Computed values

CaNiIn4 (0 1 0) in #63, top layer a half-occupied layer of In, then In
functional: DFT-r2SCAN
azimuthally averaged tensile surface stress: 0.7 N/m

In4AsP3 (1 0 0) in #215, top layer a half-occupied layer of P, then 2 In
functional: r²SCAN+rVV10
azimuthally averaged tensile surface stress: 1.1 N/m

Sc3Bi2Te (0 1 0) in #12, top layer Sc2BiTe, then Sc2Bi2
functional: r²SCAN+rVV10
azimuthally averaged tensile surface stress: 1.0 N/m

ZnC2O4 in P21/c, (010) surface, ending in 2 O over C
functional: DFT-r2SCAN
azimuthally averaged tensile surface stress: 0.5 N/m